- V_O near the SiO₂/Si₀.₇₅Ge₀.₂₅(001) interface, Si₀.₇₅Ge₀.₂₅ strained to Si, 5.7 Å into the amorphous SiO2 from interface 1, total charge 0, reaction: Si-Si + NH3 → Si-NH2 + H-Si: r2SCAN + transition-state theory with a kT/h prefactor (remark: one path at one site in one model; an end point may not be fully relaxed; may include a change elsewhere in the stack; not checked against measurements) log10 of the forward rate constant (s⁻¹) from the ZPE-corrected barrier at 125 °C -1.9, log10 of the forward rate constant (s⁻¹) from the ZPE-corrected barrier at 400 °C 4.4, zero-point-corrected log10 of the reverse reaction rate in s⁻¹ at 125 °C -16.6, zero-point-corrected log10 of the reverse reaction rate in s⁻¹ at 400 °C -4.3